Calculated properties

rhombohedral Co3PtSi4 (space group R3, No. 146) | TPSS | average DOS within approximately ±0.2 eV of the Fermi level: 0.436 states/eV per atom